Simulation summary

When substitutional Pb in cubic diamond (carbon) is calculated with DFT-HSE06, the highest stable charge q is 1 e and the lowest value of q among the stable charge states is 0.00 e.
We ran r²SCAN+rVV10 on the reaction Si-N + H2S → Si-SH + H-N of one molecule with one Si-N bond in a-Si3N4 (single 1.82 Å bond picked for low TS energy, attacked Si 4-fold coordinated by N, leaving N 3-fold coordinated by Si with its other bonds at 90° and 134° to this one) (remark: barely checked against measurements; a learned potential made the glass; other bonds change too; probably about 0.2 eV too low, to judge by coupled cluster on molecules; the highest of 2 saddles) and found that its TS energy (relative to the isolated molecule and bare glass) is 3.30 eV.
We ran r²SCAN on r²SCAN+rVV10 geometries on a C atom (in a molecule with no bond to the surface; bonded to 2 H and 2 C; one of 2 alike) of intact adsorbed trimethyl(pyrrolidino)silane on amorphous SiO2 with 4.1 OH per nm² (coverage 0.69 per nm²) (remark: one small patch, and a learned potential made the glass; the surface is metastable, as it has a lower form; at best metastable, as a reacted form is lower) and found that its ground-state q_Bader(C) is 0.01 e, its final-state partial charge on C from Bader analysis, including the charge of the core hole is -1.07 e and its adsorbate Bader electron gain in the core-hole state (overstates charge transfer) is 0.05.
When the EI fragmentation RuCl(NH2) + e⁻ → [NH2]⁺ + RuCl + 2e⁻ (gas phase) is calculated with CCSD(T)//ωB97X-D3(BJ) (remark: not checked against measurements), the minimum energy thermochemically required for the reaction at 0 K is 14.31 eV.
When Fe6 cluster adsorbed on monolayer MoS2 (most favorable adsorption geometry found, cluster unreacted with the surface) is calculated with DFT-PBEsol (remark: the same calculation in r2SCAN+rVV10 missed its lab check; rests on an intact structure that is metastable against reacting with the surface), the reaction energy for cluster(N) → cluster(N−1) + isolated adatom, all adsorbed is 1.27 eV, the energy to split into supported clusters of 4 and 2 atoms is 1.74 eV and the energy to split into supported clusters of 3 and 3 atoms is 2.66 eV.
When a free-standing 1.05 nm thick (110) film of RuAl in Pm-3m (5 atomic layers, with 7.9 O atoms/nm² adsorbed in an ordered layer on the top face, 300 K, current along [1-10]) is calculated with PBEsol on rescaled r²SCAN geometries (remark: not checked against measurements; functionals differ widely on its moments), the conductance per unit width in the ballistic limit is 10.7 G₀/nm, the Sharvin conductance per unit area is 0.791 ×10¹⁵ S/m², the per-area ballistic conductance ratio (G/A)/(G/A)_bulk is 0.577, the bulk-normalized conductivity (CRTA, same τ as bulk) is 0.351 and the G_bal/G_bal,clean along the same crystal direction is 0.857.
When InMe2Cl adsorbed on bare Cu(111) (coverage 1.14 per nm², reacted: split into InCH3 (on Cu), CH3 (on Cu) and Cl (on Cu), 1 In-C and 1 In-Cl bonds opened) is calculated with r²SCAN+rVV10, the Bader charge of the adsorbate, summed over its original atoms is -0.52 e and the change in work function on adsorption (ΔΦ) is -0.74 eV.
We ran r²SCAN+rVV10 on acetylacetone (enol) adsorbed on a free monolayer of WS2 (molecularly adsorbed at 0.72 per nm²) and found that its E_def(surface) is 0.00 eV, its adsorbate deformation energy is 0.01 eV, its ΔE_int of the deformed adsorbate and slab is -0.54 eV and its non-local van der Waals contribution to the adsorption energy is -0.38 eV.
When solid Mg(thd)2(tmeda) (molecular solid, space group P21/c, 4 f.u. per primitive cell, ordered approximation to the disordered crystal) is calculated with rev-vdW-DF2, the calculated density is 1.063 g/cm3 and the unit cell dimension along the unique axis is 19.043 Å.
We ran r²SCAN+rVV10 on Ta dopant on the Al sublattice at the (11-20)-plane 180° domain wall in wurtzite AlN (armchair 180° wall, charge state +2, A = 107 Å² per defect, wall moved as a whole and held flat) (remark: not checked against measurements) and found that its Eb of the pristine domain wall (same wall area) is 2.042 eV.
When the gas-phase dissociative electron attachment e⁻ + BHCl2 → BCl2⁻ + H is calculated with r²SCAN-D4//ωB97X-D3(BJ) (remark: not checked against measurements), the minimum energy thermochemically required for the reaction at 0 K is 3.12 eV.
When the reaction HBr(g) → HBr(surface, split or whole) on previously adsorbate-free (110) face of rutile-structure TiO2 loaded with 3.5 HBr per square nanometer (simulation cell with a 1.15 nm² cross-section parallel to the surface) is calculated with RPBE//r²SCAN+rVV10 (remark: not checked against measurements; sensitive to the slab's thickness), the mean energy change of the reaction on going from zero to this coverage is -0.45 eV and the average ΔE of reaction over the coverage range from 2.6 per nm² to the present coverage is -0.17 eV.
We ran DFT-HSE06 on a N interstitial in wurtzite aluminum nitride in P6_3mc, hexagonal (+1 charge state, spin-1, near-Cs symmetry) and found that its total net spin on aluminum atoms is 0.14 electrons and its total net spin on nitrogen atoms is 1.86 electrons.
When the gas-phase dissociative ionization e⁻ + AlClBr2 → AlBr2 + Cl⁺ + 2 e⁻ is calculated with ωB97M-V//ωB97X-D3(BJ) (remark: not checked against measurements), the minimum energy thermochemically required for the reaction at 0 K is 17.92 eV.
We ran HSE06 (partly with r²SCAN force constants) + T-matrix and Boltzmann transport on a Ge-on-P substitution in zinc blende gallium phosphide (q = -1, n_def = 1 × 10²⁰ cm⁻³, no scattering by free carriers) (remark: the same calculation in r2SCAN missed its lab check on dopants that give free carriers; the defect's scattering is probably a little low) and found that its LTC at 300 K with the defect modelled solely by changes in interatomic force constants is 95.5 W/(m·K).
When a Sb-on-Mo substitution in 2H-molybdenum diselenide in P6_3/mmc, hexagonal is calculated with r²SCAN+rVV10 with HSE06 band edges (remark: a charge may not be stable; this method missed its lab check), the highest stable charge q is 1 e and the lowest value of q among the stable charge states is -2 e.
When an O atom (neighbours Ga at 1.96 Å (which has 6 O), Ga at 1.98 Å (5 O), In at 2.18 Å (6 O), In at 2.26 Å (5 O)) in indium gallium oxide (amorphous, 1 In per 2 Ga) (pristine, quenched model 1) is calculated with DFT-r2SCAN (remark: not checked against measurements; a learned potential made the glass), the initial-state contribution to the O 1s binding energy shift from the average over O atoms in the defect-free film is 0.26 eV.
When an O atom (bonded to 1 In, 1 Ga and 1 Zn; 3.71 Å from the defect) at an O vacancy (charge +2; the missing O was bonded to 2 In and 1 Ga; nearest metals Ga at 1.7 Å, In at 2.5 Å, In at 2.7 Å, Zn at 3.1 Å and In at 3.4 Å) in amorphous InGaZnO4 of low density (4.75 g/cm³) is calculated with DFT-r2SCAN (remark: not checked against measurements; a learned potential made the glass; without the cell's charged background, about 0.2 eV higher per unit of positive charge; with the core hole its sign may differ), the initial-state contribution to the O 1s binding energy shift from the average over O atoms in the defect-free film is 0.12 eV and the O 1s binding energy shift in the initial-state approximation, relative to the same atom without the defect is -0.14 eV.
When a vacancy–vacancy defect pair (Va_O–Va_O) in α-alumina (charge -1, spin 1/2, about Ci symmetry, nucleus: Al with 5 O at 1.88 to 2.01 Å, 2.82 Å from the atom with the most spin, mean of 2 alike) is calculated with DFT-HSE06 (remark: the isotropic part lacks core polarization), the principal ²⁷Al hyperfine coupling of smallest magnitude is 433 MHz, the ²⁷Al principal hyperfine constant Aii (middle in magnitude) is 433 MHz and the largest-magnitude principal value of the ²⁷Al hyperfine tensor is 476 MHz.
We ran RPBE on Pt_3 on bare β-Mo2N-type tetragonal W2N(001) (most favorable adsorption geometry found, cluster unreacted with the surface) (remark: the same calculation in r2SCAN+rVV10 missed its lab check; a much lower form may have been missed; rests on an intact structure that is metastable against reacting with the surface; the surface is metastable, as it has a lower form; the flat form isn't level) and found that its energy per atom to break the cluster up completely into isolated adatoms on the surface is -0.35 eV, its excess energy per atom relative to the bulk metal is -0.36 eV and its average binding energy per atom of the supported cluster, free-atom reference (positive = bound) is 5.19 eV.
We ran binary-encounter-Bethe (BEB) theory on Hartree-Fock orbitals with an ωB97M-V threshold on gaseous MoSF4 (name: tetrafluorosulfidomolybdenum) (remark: not checked against measurements; Hartree-Fock's electronic state may differ from DFT's) and found that its peak value of the total electron ionisation cross-section Q_ion is 9.88 Å² and its E(σ_max) for electron-impact ionization is 104 eV.
We ran r²SCAN+rVV10 on HfCl4 adsorbed on a full inhibitor layer of N,N-dimethylaniline (bound by PhNMe2 → C8H10N* + ½ H2; 2.0 per nm²), less one molecule per cell, on bare W(110) surface (cell footprint 1.48 nm²) (remark: not checked against measurements) and found that its non-dissociative adsorption energy (negative if bound) is -3.53 eV.
When an O atom (bonded to 3 In; 3.03 Å from the defect) at an O vacancy holding one H (charge -1; as H on metal; the missing O was bonded to 2 In, 1 Ga and 1 Zn; nearest metals Ga at 2.1 Å, In at 2.1 Å, Zn at 2.4 Å, In at 2.5 Å and In at 3.6 Å) in amorphous In-Ga-Zn oxide (In:Ga:Zn = 3:2:1) is calculated with HSE06 on r²SCAN geometries (remark: such values missed their lab check; a learned potential made the glass; metals trap two of the electrons, and in HSE06 such forms are almost never as stable as charge +1; includes a lasting rearrangement of the glass), the ¹⁷O quadrupolar coupling constant C_Q is 4.06 MHz.
We ran HSE06-D3(BJ)//r²SCAN+rVV10 on the reaction In(OiPr)2* + iPrOH(g) → In(OiPr)3* + H* (on O) at a top In atom (originally bonded to 5 O) on clean In2O3(111) surface of the bixbyite phase (simulation cell with a 1.78 nm² cross-section parallel to the surface) (remark: not checked against measurements; a state may be metastable) and found that its reaction energy ΔE for taking up the ligand is -0.54 eV.